Calculated properties

1. ordered Ge0.25Si0.75 (Cm): PBEsol shortest Si nearest-neighbour distance 2.351 Å, longest Si–neighbour distance in the first coordination sphere 2.410 Å
2. Pt3Pd2Ni3Si4 (Pm): PBE shortest Si nearest-neighbour distance 2.208 Å, longest Si–neighbour distance in the first coordination sphere 2.772 Å
3. HfSnSi2O8 (P2): PBE shortest Si nearest-neighbour distance 1.793 Å, longest Si–neighbour distance in the first coordination sphere 1.903 Å
4. silicon dioxide (C2): PBE shortest Si nearest-neighbour distance 1.617 Å, longest Si–neighbour distance in the first coordination sphere 1.651 Å